First-principles data

Compound	Space group	Functional	Remark	Magnetic moment [μB/atom]
monoclinic Ti17S18	C2, monoclinic	DFT-r2SCAN	the magnetic order is undecided	0.00
trigonal Ni2Zn3Ga	P-3m1, trigonal	DFT-r2SCAN	-	0.00
cubic Sc2CoRu	Fm-3m, cubic	DFT-r2SCAN	-	0.00
trigonal Fe4Ge(BO3)4(SO4)2	P-3, trigonal	r2SCAN+U+rVV10	-	0.00
CsAg2Te2	Pnma	DFT-r2SCAN	-	0.00
monoclinic TbRhO3	P2_1/m, monoclinic	r2SCAN+rVV10	4f moments left out	0.00
cubic Ce3ThO8	Pm-3m, cubic	DFT-r2SCAN	-	0.00
La2Th3O	C2/m	DFT-r2SCAN	-	0.00